Computed values

Crystal & Symmetry & Theory & Result \\
\hline
Ta2TeO8 & P21/c & HSE & average volume per atom 11.9 Å^3/atom \\
PbSc2Te3Se & Pnma & r2SCAN with the gap of HSE06, with independent particles & imaginary refractive index k of the film at 365 nm 2.36; n (film, λ = 365 nm) 3.56 \\